Within r²SCAN, A7 Sb (-0.5% uniaxial strain along [1-100]) is found to have a ħω_p (directional average) of 2.154 eV and an orientationally averaged ρλ figure of merit of 99.72 10⁻¹⁶ Ω m².
RuRhAl2 (P4/mmm) (1 + 1 superlattice) was studied in PBE, where its ħω_p (directional average) equals 5.704 eV, its Drude ħω_p (ab-plane component) equals 5.710 eV, its intraband plasma energy for polarisation parallel to the c axis equals 5.691 eV, its orientationally averaged ρλ figure of merit equals 10.77 10⁻¹⁶ Ω m², its in-plane ρ0 × λ (⊥ c) equals 10.33 10⁻¹⁶ Ω m² and its c-axis resistivity scaling figure of merit (ρ0λ) equals 11.76 10⁻¹⁶ Ω m².